First-principles data

## Sr3In11 in Immm, r2SCAN structure, axes a < b < c
HSE06 + Boltzmann transport with a constant mean free path results
remark: not checked against measurements
orbital magnetoresistance with the field perpendicular to the current (three-axis average, field × mean free path = 100 T nm): 6.1 %
orbital magnetoresistance with the field perpendicular to the current (three-axis average, field × mean free path = 1000 T nm): 110 %
orbital Δρ_∥/ρ_0 averaged over three axes at Bℓ = 100 T·nm: 3.3 %
orbital Δρ_∥/ρ_0 averaged over three axes at Bℓ = 1000 T·nm: 42 %

## lanthanum nickel borocarbide in #139, r²SCAN geometry
PBEsol + Boltzmann transport with a constant mean free path results
remark: not checked against measurements
orbital magnetoresistance with the field perpendicular to the current (three-axis average, field × mean free path = 100 T nm): 0.62 %
orbital magnetoresistance with the field perpendicular to the current (three-axis average, field × mean free path = 1000 T nm): 21 %
orbital Δρ_∥/ρ_0 averaged over three axes at Bℓ = 100 T·nm: 0.38 %
orbital Δρ_∥/ρ_0 averaged over three axes at Bℓ = 1000 T·nm: 13 %

## GaAuLi2 in #216, r²SCAN geometry
PBEsol + Boltzmann transport with a constant mean free path results
remark: not checked against measurements
orbital magnetoresistance with the field perpendicular to the current (three-axis average, field × mean free path = 100 T nm): 0.37 %
orbital magnetoresistance with the field perpendicular to the current (three-axis average, field × mean free path = 1000 T nm): 15 %
orbital Δρ_∥/ρ_0 averaged over three axes at Bℓ = 100 T·nm: 0.30 %
orbital Δρ_∥/ρ_0 averaged over three axes at Bℓ = 1000 T·nm: 9.1 %

## Mo3Te4 in #148, r²SCAN geometry
r2SCAN + SOC + Boltzmann transport with a constant mean free path results
remark: not checked against measurements; its Fermi surface is small, so slight doping could change this greatly
orbital magnetoresistance with the field perpendicular to the current (three-axis average, field × mean free path = 100 T nm): 4.3 %
orbital magnetoresistance with the field perpendicular to the current (three-axis average, field × mean free path = 1000 T nm): 120 %
orbital Δρ_∥/ρ_0 averaged over three axes at Bℓ = 100 T·nm: 1.8 %
orbital Δρ_∥/ρ_0 averaged over three axes at Bℓ = 1000 T·nm: 36 %

## Sc5Ge3 in #193, r²SCAN geometry
r2SCAN + Boltzmann transport with a constant mean free path results
remark: not checked against measurements
orbital magnetoresistance with the field perpendicular to the current (three-axis average, field × mean free path = 100 T nm): 1.9 %
orbital magnetoresistance with the field perpendicular to the current (three-axis average, field × mean free path = 1000 T nm): 46 %
orbital Δρ_∥/ρ_0 averaged over three axes at Bℓ = 100 T·nm: 0.75 %
orbital Δρ_∥/ρ_0 averaged over three axes at Bℓ = 1000 T·nm: 15 %

## Cu4RbSe3 in #123, r²SCAN geometry
r2SCAN + Boltzmann transport with a constant mean free path results
remark: not checked against measurements
orbital magnetoresistance with the field perpendicular to the current (three-axis average, field × mean free path = 100 T nm): 0.79 %
orbital magnetoresistance with the field perpendicular to the current (three-axis average, field × mean free path = 1000 T nm): 34 %
orbital Δρ_∥/ρ_0 averaged over three axes at Bℓ = 100 T·nm: 0.24 %
orbital Δρ_∥/ρ_0 averaged over three axes at Bℓ = 1000 T·nm: 3.3 %

## In2Au2Ba in #62, crystal structure from r2SCAN, cell edges b, a, c in order of increasing length
r2SCAN + SOC + Boltzmann transport with a constant mean free path results
remark: not checked against measurements
orbital magnetoresistance with the field perpendicular to the current (three-axis average, field × mean free path = 100 T nm): 6.9 %
orbital magnetoresistance with the field perpendicular to the current (three-axis average, field × mean free path = 1000 T nm): 140 %
orbital Δρ_∥/ρ_0 averaged over three axes at Bℓ = 100 T·nm: 2.3 %
orbital Δρ_∥/ρ_0 averaged over three axes at Bℓ = 1000 T·nm: 29 %

## Cu4Y3Si4 in #71, structure optimized with r2SCAN, axes chosen so that c > b > a
PBEsol + Boltzmann transport with a constant mean free path results
remark: not checked against measurements
orbital magnetoresistance with the field perpendicular to the current (three-axis average, field × mean free path = 100 T nm): 1.4 %
orbital magnetoresistance with the field perpendicular to the current (three-axis average, field × mean free path = 1000 T nm): 37 %
orbital Δρ_∥/ρ_0 averaged over three axes at Bℓ = 100 T·nm: 0.49 %
orbital Δρ_∥/ρ_0 averaged over three axes at Bℓ = 1000 T·nm: 8.8 %

## In2PtCa in #63, r²SCAN geometry, a < c < b setting
PBEsol + Boltzmann transport with a constant mean free path results
remark: not checked against measurements
orbital magnetoresistance with the field perpendicular to the current (three-axis average, field × mean free path = 100 T nm): 2.2 %
orbital magnetoresistance with the field perpendicular to the current (three-axis average, field × mean free path = 1000 T nm): 49 %
orbital Δρ_∥/ρ_0 averaged over three axes at Bℓ = 100 T·nm: 0.95 %
orbital Δρ_∥/ρ_0 averaged over three axes at Bℓ = 1000 T·nm: 21 %

## TaIrTe4 in Pmn21, r2SCAN structure, axes a < b < c
r2SCAN + SOC + Boltzmann transport with a constant mean free path results
remark: not checked against measurements; without dispersion, so weakly bound layers or chains may lie too far apart; its Fermi surface is small, so slight doping could change this greatly
orbital magnetoresistance with the field perpendicular to the current (three-axis average, field × mean free path = 100 T nm): 8.1 %
orbital magnetoresistance with the field perpendicular to the current (three-axis average, field × mean free path = 1000 T nm): 180 %
orbital Δρ_∥/ρ_0 averaged over three axes at Bℓ = 100 T·nm: 2.7 %
orbital Δρ_∥/ρ_0 averaged over three axes at Bℓ = 1000 T·nm: 18 %

## PdBaSi in #198, r²SCAN geometry
r2SCAN + SOC + Boltzmann transport with a constant mean free path results
remark: not checked against measurements
orbital magnetoresistance with the field perpendicular to the current (three-axis average, field × mean free path = 100 T nm): 1.6 %
orbital magnetoresistance with the field perpendicular to the current (three-axis average, field × mean free path = 1000 T nm): 56 %
orbital Δρ_∥/ρ_0 averaged over three axes at Bℓ = 100 T·nm: 0.39 %
orbital Δρ_∥/ρ_0 averaged over three axes at Bℓ = 1000 T·nm: 7.5 %

## InNi2Lu2 in #65, at the r2SCAN equilibrium geometry, lattice constants ordered c < a < b
r2SCAN + SOC + Boltzmann transport with a constant mean free path results
remark: not checked against measurements
orbital magnetoresistance with the field perpendicular to the current (three-axis average, field × mean free path = 100 T nm): 1.8 %
orbital magnetoresistance with the field perpendicular to the current (three-axis average, field × mean free path = 1000 T nm): 47 %
orbital Δρ_∥/ρ_0 averaged over three axes at Bℓ = 100 T·nm: 0.64 %
orbital Δρ_∥/ρ_0 averaged over three axes at Bℓ = 1000 T·nm: 14 %

## WAl5 in #182, r²SCAN geometry
PBEsol + Boltzmann transport with a constant mean free path results
remark: not checked against measurements
orbital magnetoresistance with the field perpendicular to the current (three-axis average, field × mean free path = 100 T nm): 0.64 %
orbital magnetoresistance with the field perpendicular to the current (three-axis average, field × mean free path = 1000 T nm): 22 %
orbital Δρ_∥/ρ_0 averaged over three axes at Bℓ = 100 T·nm: 0.16 %
orbital Δρ_∥/ρ_0 averaged over three axes at Bℓ = 1000 T·nm: 6.3 %

## theta-TaN in P-6m2, r2SCAN structure
r2SCAN + SOC + Boltzmann transport with a constant mean free path results
remark: not checked against measurements; its Fermi surface is small, so slight doping could change this greatly
orbital magnetoresistance with the field perpendicular to the current (three-axis average, field × mean free path = 100 T nm): 3.7 %
orbital magnetoresistance with the field perpendicular to the current (three-axis average, field × mean free path = 1000 T nm): 160 %
orbital Δρ_∥/ρ_0 averaged over three axes at Bℓ = 100 T·nm: 0.39 %
orbital Δρ_∥/ρ_0 averaged over three axes at Bℓ = 1000 T·nm: 5.8 %

## Rh7Lu4Ge6 in #229, r²SCAN geometry
r2SCAN + Boltzmann transport with a constant mean free path results
remark: not checked against measurements
orbital magnetoresistance with the field perpendicular to the current (three-axis average, field × mean free path = 100 T nm): 2.7 %
orbital magnetoresistance with the field perpendicular to the current (three-axis average, field × mean free path = 1000 T nm): 60 %
orbital Δρ_∥/ρ_0 averaged over three axes at Bℓ = 100 T·nm: 1.3 %
orbital Δρ_∥/ρ_0 averaged over three axes at Bℓ = 1000 T·nm: 19 %

## silver subfluoride (Ag2F), r²SCAN geometry
HSE06 + Boltzmann transport with a constant mean free path results
remark: not checked against measurements
orbital magnetoresistance with the field perpendicular to the current (three-axis average, field × mean free path = 100 T nm): 0.13 %
orbital magnetoresistance with the field perpendicular to the current (three-axis average, field × mean free path = 1000 T nm): 11 %
orbital Δρ_∥/ρ_0 averaged over three axes at Bℓ = 100 T·nm: 0.028 %
orbital Δρ_∥/ρ_0 averaged over three axes at Bℓ = 1000 T·nm: 2.3 %

## AgMo6S8 in R-3, r2SCAN structure
HSE06 + Boltzmann transport with a constant mean free path results
remark: not checked against measurements
orbital magnetoresistance with the field perpendicular to the current (three-axis average, field × mean free path = 100 T nm): 1.9 %
orbital magnetoresistance with the field perpendicular to the current (three-axis average, field × mean free path = 1000 T nm): 41 %
orbital Δρ_∥/ρ_0 averaged over three axes at Bℓ = 100 T·nm: 1.4 %
orbital Δρ_∥/ρ_0 averaged over three axes at Bℓ = 1000 T·nm: 28 %

## Ni2GeP in Pbcm, r2SCAN structure, axes c < b < a
HSE06 + Boltzmann transport with a constant mean free path results
remark: not checked against measurements
orbital magnetoresistance with the field perpendicular to the current (three-axis average, field × mean free path = 100 T nm): 4.2 %
orbital magnetoresistance with the field perpendicular to the current (three-axis average, field × mean free path = 1000 T nm): 77 %
orbital Δρ_∥/ρ_0 averaged over three axes at Bℓ = 100 T·nm: 2.2 %
orbital Δρ_∥/ρ_0 averaged over three axes at Bℓ = 1000 T·nm: 27 %

## spinel Rh2CuS4, r²SCAN geometry
HSE06 + Boltzmann transport with a constant mean free path results
remark: not checked against measurements
orbital magnetoresistance with the field perpendicular to the current (three-axis average, field × mean free path = 100 T nm): 2.4 %
orbital magnetoresistance with the field perpendicular to the current (three-axis average, field × mean free path = 1000 T nm): 69 %
orbital Δρ_∥/ρ_0 averaged over three axes at Bℓ = 100 T·nm: 0.81 %
orbital Δρ_∥/ρ_0 averaged over three axes at Bℓ = 1000 T·nm: 11 %

## YNiSi3 in Cmmm, r2SCAN structure, axes a < c < b
HSE06 + Boltzmann transport with a constant mean free path results
remark: not checked against measurements
orbital magnetoresistance with the field perpendicular to the current (three-axis average, field × mean free path = 100 T nm): 2.2 %
orbital magnetoresistance with the field perpendicular to the current (three-axis average, field × mean free path = 1000 T nm): 58 %
orbital Δρ_∥/ρ_0 averaged over three axes at Bℓ = 100 T·nm: 0.93 %
orbital Δρ_∥/ρ_0 averaged over three axes at Bℓ = 1000 T·nm: 19 %

## Hg2Sr3 in #127, r²SCAN geometry
PBEsol + Boltzmann transport with a constant mean free path results
remark: not checked against measurements; a lower, magnetic state may exist
orbital magnetoresistance with the field perpendicular to the current (three-axis average, field × mean free path = 100 T nm): 2.9 %
orbital magnetoresistance with the field perpendicular to the current (three-axis average, field × mean free path = 1000 T nm): 45 %
orbital Δρ_∥/ρ_0 averaged over three axes at Bℓ = 100 T·nm: 1.2 %
orbital Δρ_∥/ρ_0 averaged over three axes at Bℓ = 1000 T·nm: 17 %

## LaRuSi2 in P21/m, r2SCAN structure, axes b < a < c
r2SCAN + SOC + Boltzmann transport with a constant mean free path results
remark: not checked against measurements
orbital magnetoresistance with the field perpendicular to the current (three-axis average, field × mean free path = 100 T nm): 1.1 %
orbital magnetoresistance with the field perpendicular to the current (three-axis average, field × mean free path = 1000 T nm): 33 %
orbital Δρ_∥/ρ_0 averaged over three axes at Bℓ = 100 T·nm: 0.52 %
orbital Δρ_∥/ρ_0 averaged over three axes at Bℓ = 1000 T·nm: 13 %

## FeScB4 in #55, at the r2SCAN equilibrium geometry, lattice constants ordered c < a < b
PBEsol + Boltzmann transport with a constant mean free path results
remark: not checked against measurements
orbital magnetoresistance with the field perpendicular to the current (three-axis average, field × mean free path = 100 T nm): 1.5 %
orbital magnetoresistance with the field perpendicular to the current (three-axis average, field × mean free path = 1000 T nm): 34 %
orbital Δρ_∥/ρ_0 averaged over three axes at Bℓ = 100 T·nm: 0.66 %
orbital Δρ_∥/ρ_0 averaged over three axes at Bℓ = 1000 T·nm: 9.4 %

## Pd3As in #82, r²SCAN geometry
LAK + Boltzmann transport with a constant mean free path results
remark: not checked against measurements
orbital magnetoresistance with the field perpendicular to the current (three-axis average, field × mean free path = 100 T nm): 2.9 %
orbital magnetoresistance with the field perpendicular to the current (three-axis average, field × mean free path = 1000 T nm): 89 %
orbital Δρ_∥/ρ_0 averaged over three axes at Bℓ = 100 T·nm: 1.1 %
orbital Δρ_∥/ρ_0 averaged over three axes at Bℓ = 1000 T·nm: 26 %

## CuZr4P in #124, r²SCAN geometry
r2SCAN + SOC + Boltzmann transport with a constant mean free path results
remark: not checked against measurements
orbital magnetoresistance with the field perpendicular to the current (three-axis average, field × mean free path = 100 T nm): 5.1 %
orbital magnetoresistance with the field perpendicular to the current (three-axis average, field × mean free path = 1000 T nm): 110 %
orbital Δρ_∥/ρ_0 averaged over three axes at Bℓ = 100 T·nm: 2.1 %
orbital Δρ_∥/ρ_0 averaged over three axes at Bℓ = 1000 T·nm: 27 %

## Zr2Ag in I4/mmm, r2SCAN structure
LAK + Boltzmann transport with a constant mean free path results
remark: not checked against measurements
orbital magnetoresistance with the field perpendicular to the current (three-axis average, field × mean free path = 100 T nm): 0.84 %
orbital magnetoresistance with the field perpendicular to the current (three-axis average, field × mean free path = 1000 T nm): 34 %
orbital Δρ_∥/ρ_0 averaged over three axes at Bℓ = 100 T·nm: 0.53 %
orbital Δρ_∥/ρ_0 averaged over three axes at Bℓ = 1000 T·nm: 18 %

## rock-salt indium monotelluride, r²SCAN geometry
PBEsol + Boltzmann transport with a constant mean free path results
remark: not checked against measurements; without dispersion, so weakly bound layers or chains may lie too far apart
orbital magnetoresistance with the field perpendicular to the current (three-axis average, field × mean free path = 100 T nm): 0.12 %
orbital magnetoresistance with the field perpendicular to the current (three-axis average, field × mean free path = 1000 T nm): 5.2 %
orbital Δρ_∥/ρ_0 averaged over three axes at Bℓ = 100 T·nm: 0.034 %
orbital Δρ_∥/ρ_0 averaged over three axes at Bℓ = 1000 T·nm: 2.2 %

## rock-salt tantalum carbide, r²SCAN geometry
PBEsol + Boltzmann transport with a constant mean free path results
remark: not checked against measurements
orbital magnetoresistance with the field perpendicular to the current (three-axis average, field × mean free path = 100 T nm): 0.26 %
orbital magnetoresistance with the field perpendicular to the current (three-axis average, field × mean free path = 1000 T nm): 11 %
orbital Δρ_∥/ρ_0 averaged over three axes at Bℓ = 100 T·nm: 0.10 %
orbital Δρ_∥/ρ_0 averaged over three axes at Bℓ = 1000 T·nm: 3.1 %

## CsCl-type PdCa in #221, r²SCAN geometry
HSE06 + Boltzmann transport with a constant mean free path results
remark: not checked against measurements
orbital magnetoresistance with the field perpendicular to the current (three-axis average, field × mean free path = 100 T nm): 0.94 %
orbital magnetoresistance with the field perpendicular to the current (three-axis average, field × mean free path = 1000 T nm): 35 %
orbital Δρ_∥/ρ_0 averaged over three axes at Bℓ = 100 T·nm: 0.045 %
orbital Δρ_∥/ρ_0 averaged over three axes at Bℓ = 1000 T·nm: 0.61 %

## CuSr in #194, r²SCAN geometry
LAK + Boltzmann transport with a constant mean free path results
remark: not checked against measurements; without dispersion, so weakly bound layers or chains may lie too far apart
orbital magnetoresistance with the field perpendicular to the current (three-axis average, field × mean free path = 100 T nm): 3.3 %
orbital magnetoresistance with the field perpendicular to the current (three-axis average, field × mean free path = 1000 T nm): 71 %
orbital Δρ_∥/ρ_0 averaged over three axes at Bℓ = 100 T·nm: 1.2 %
orbital Δρ_∥/ρ_0 averaged over three axes at Bℓ = 1000 T·nm: 23 %

## full-Heusler SnHfNi2 in #225, r²SCAN geometry
r2SCAN + SOC + Boltzmann transport with a constant mean free path results
remark: not checked against measurements
orbital magnetoresistance with the field perpendicular to the current (three-axis average, field × mean free path = 100 T nm): 0.61 %
orbital magnetoresistance with the field perpendicular to the current (three-axis average, field × mean free path = 1000 T nm): 38 %
orbital Δρ_∥/ρ_0 averaged over three axes at Bℓ = 100 T·nm: 0.14 %
orbital Δρ_∥/ρ_0 averaged over three axes at Bℓ = 1000 T·nm: 2.7 %

## Al2Ru2LaB in #123, r²SCAN geometry
r2SCAN + SOC + Boltzmann transport with a constant mean free path results
remark: not checked against measurements
orbital magnetoresistance with the field perpendicular to the current (three-axis average, field × mean free path = 100 T nm): 1.5 %
orbital magnetoresistance with the field perpendicular to the current (three-axis average, field × mean free path = 1000 T nm): 58 %
orbital Δρ_∥/ρ_0 averaged over three axes at Bℓ = 100 T·nm: 0.45 %
orbital Δρ_∥/ρ_0 averaged over three axes at Bℓ = 1000 T·nm: 13 %